First-principles data

With HSE06, we obtain for SnPb3Se4 in C2/m a mean interatomic distance between selenium and its 6 nearest neighbouring atoms of 3.067 Å.
With r2SCAN, we obtain for SnPb3SeSTe2 in Cm (SL with (m, n) = (1, 1)) a mean interatomic distance between selenium and its 6 nearest neighbouring atoms of 3.122 Å and a mean interatomic distance between sulfur and its 6 nearest neighbouring atoms of 3.065 Å.